{"formula": "zinc gallate (110) deposited on barium bismuthate (10-1)", "xc": "r2SCAN+rVV10 with HSE06 band edges", "valence band lineup (ZnGa2O4 measured from BaBiO3) [eV]": -2.19, "conduction band lineup (ZnGa2O4 measured from BaBiO3) [eV]": 1.64}
{"formula": "Sr4P2O (001) deposited on tungsten diselenide (0001)", "xc": "r2SCAN+rVV10 with HSE06 band edges", "valence band lineup (Sr4P2O measured from WSe2) [eV]": 0.617, "conduction band lineup (Sr4P2O measured from WSe2) [eV]": 1.11}
{"formula": "magnesium bromide (0001) deposited on InGaO3 (0001)", "xc": "r2SCAN+rVV10 with HSE06 band edges", "valence band lineup (MgBr2 measured from InGaO3) [eV]": -0.0345, "conduction band lineup (MgBr2 measured from InGaO3) [eV]": 2.13}
{"formula": "I-42m NiSi3P4(100) on Immm Rb2PtS2(001)", "xc": "r2SCAN+rVV10 with HSE06 band edges", "valence band lineup (NiSi3P4 measured from Rb2PtS2) [eV]": 0.120, "conduction band lineup (NiSi3P4 measured from Rb2PtS2) [eV]": -1.38}
{"formula": "Fm-3m PbTe(100) on Fd-3m Si(110), fit 3", "xc": "r2SCAN+rVV10 with HSE06 band edges", "valence band lineup (PbTe measured from Si) [eV]": 0.0491, "conduction band lineup (PbTe measured from Si) [eV]": -0.681}
{"formula": "yttrium tantalate (001) deposited on monoclinic HZO (10-2) [ferroelectric hafnia (210)]", "xc": "r2SCAN+rVV10 with HSE06 band edges", "valence band lineup (YTaO4 measured from HfZrO4) [eV]": -0.466, "conduction band lineup (YTaO4 measured from HfZrO4) [eV]": -0.553}
{"formula": "selenium dioxide (100) deposited on molybdenum diselenide (0001)", "xc": "r2SCAN+rVV10 with HSE06 band edges", "valence band lineup (SeO2 measured from MoSe2) [eV]": -3.81, "conduction band lineup (SeO2 measured from MoSe2) [eV]": -0.195}
{"formula": "Zr2N2S (0001) deposited on thorium silicate (100)", "xc": "r2SCAN+rVV10 with HSE06 band edges", "valence band lineup (Zr2N2S measured from ThSiO4) [eV]": 2.66, "conduction band lineup (Zr2N2S measured from ThSiO4) [eV]": -2.72}
{"formula": "I41/a BaMoO4(001) on Pa-3 FeS2(100)", "xc": "r2SCAN+rVV10 with HSE06 band edges", "valence band lineup (BaMoO4 measured from FeS2) [eV]": -2.65, "conduction band lineup (BaMoO4 measured from FeS2) [eV]": 0.631}
{"formula": "silicon (110) deposited on CuRhO2 (10-14), fit 2", "xc": "r2SCAN+rVV10 with HSE06 band edges", "valence band lineup (Si measured from CuRhO2) [eV]": 0.746, "conduction band lineup (Si measured from CuRhO2) [eV]": -0.430}
{"formula": "lanthanum scandate (001) deposited on strontium titanate (110), fit 2", "xc": "r2SCAN+rVV10 with HSE06 band edges", "valence band lineup (LaScO3 measured from SrTiO3) [eV]": -0.0197, "conduction band lineup (LaScO3 measured from SrTiO3) [eV]": 2.48}
{"formula": "strontium metaniobate (010) deposited on magnesium fluoride (100), fit 2", "xc": "r2SCAN+rVV10 with HSE06 band edges", "valence band lineup (SrNb2O6 measured from MgF2) [eV]": 2.65, "conduction band lineup (SrNb2O6 measured from MgF2) [eV]": -2.47}
{"formula": "aluminum phosphate (0001) deposited on tungsten diselenide (0001)", "xc": "r2SCAN+rVV10 with HSE06 band edges", "valence band lineup (AlPO4 measured from WSe2) [eV]": -3.36, "conduction band lineup (AlPO4 measured from WSe2) [eV]": 3.07}
{"formula": "R-3m KLaO2(0001) on P63/mmc MoSe2(0001)", "xc": "r2SCAN+rVV10 with HSE06 band edges", "valence band lineup (KLaO2 measured from MoSe2) [eV]": 0.366, "conduction band lineup (KLaO2 measured from MoSe2) [eV]": 4.09}
{"formula": "lead telluride (100) deposited on sodium fluoride (100), fit 2", "xc": "r2SCAN+rVV10 with HSE06 band edges", "valence band lineup (PbTe measured from NaF) [eV]": 4.23, "conduction band lineup (PbTe measured from NaF) [eV]": -4.23}
{"formula": "Ba4Ta2O9 (10-10) deposited on copper tantalum telluride (110)", "xc": "r2SCAN+rVV10 with HSE06 band edges", "valence band lineup (Ba4Ta2O9 measured from Cu3TaTe4) [eV]": -1.61, "conduction band lineup (Ba4Ta2O9 measured from Cu3TaTe4) [eV]": 2.36}
{"formula": "barium zirconate (100) deposited on aluminum phosphide (110)", "xc": "r2SCAN+rVV10 with HSE06 band edges", "valence band lineup (BaZrO3 measured from AlP) [eV]": -2.18, "conduction band lineup (BaZrO3 measured from AlP) [eV]": 0.229}
{"formula": "MgAl2Se4 (0001) deposited on calcium fluoride (111)", "xc": "r2SCAN+rVV10 with HSE06 band edges", "valence band lineup (MgAl2Se4 measured from CaF2) [eV]": 4.00, "conduction band lineup (MgAl2Se4 measured from CaF2) [eV]": -3.53}
{"formula": "indium phosphide (111)A deposited on lead bromide (001), fit 2", "xc": "r2SCAN+rVV10 with HSE06 band edges", "valence band lineup (InP measured from PbBr2) [eV]": 1.62, "conduction band lineup (InP measured from PbBr2) [eV]": -0.506}
{"formula": "hexagonal molybdenum disulfide (0001) deposited on magnesium titanate (0001)", "xc": "r2SCAN+rVV10 with HSE06 band edges", "valence band lineup (MoS2 measured from MgTiO3) [eV]": 1.31, "conduction band lineup (MoS2 measured from MgTiO3) [eV]": -2.51}
{"formula": "cubic germanium telluride (110) deposited on boron arsenide (110)", "xc": "r2SCAN+rVV10 with HSE06 band edges", "valence band lineup (GeTe measured from BAs) [eV]": 0.217, "conduction band lineup (GeTe measured from BAs) [eV]": -1.26}
{"formula": "cadmium fluoride (111) deposited on titanium disulfide (0001)", "xc": "r2SCAN+rVV10 with HSE06 band edges", "valence band lineup (CdF2 measured from TiS2) [eV]": -2.83, "conduction band lineup (CdF2 measured from TiS2) [eV]": 1.78}
{"formula": "antimony trisulfide (100) deposited on cobalt(II) fluoride (100)", "xc": "r2SCAN+rVV10 with HSE06 band edges", "valence band lineup (Sb2S3 measured from CoF2) [eV]": 0.995, "conduction band lineup (Sb2S3 measured from CoF2) [eV]": -2.19}
{"formula": "I41/a BaWO4(001) on I41/amd In2S3(001)", "xc": "r2SCAN+rVV10 with HSE06 band edges", "valence band lineup (BaWO4 measured from In2S3) [eV]": -2.24, "conduction band lineup (BaWO4 measured from In2S3) [eV]": 2.04}